Computed values

When the Mo-O pair (Mo on Ru's site and interstitial O) in Ru in P63/mmc (96-site supercell, 1.89 Å apart, sharing no host neighbours, O beside 3 Ru) is calculated with DFT-r2SCAN, the change in relaxation volume upon pair formation is 0.0 Å^3, the maximum displacement d_max of the host atoms is 0.23 Å, the Mo Bader charge is 1.05 e, the d_min(Mo-Ru) is 2.45 Å, the offset Δr(Mo) from the lattice site is 0.38 Å and the O Bader charge is -1.02 e. We ran DFT-r2SCAN on the substitutional-interstitial Cu-C pair (Cu on the Ru site) in ruthenium aluminide (RuAl) in Pm-3m (CsCl type structure, 108-site supercell, 4.70 Å apart, sharing 1 host neighbour, C beside 2 Al and 4 Ru) and found that its change in relaxation volume upon pair formation is 0.0 Å^3, its maximum displacement d_max of the host atoms is 0.43 Å, its Cu Bader charge is -0.72 e, its d_min(Cu-Al) is 2.63 Å, its offset Δr(Cu) from the lattice site is 0.02 Å and its C Bader charge is -1.52 e.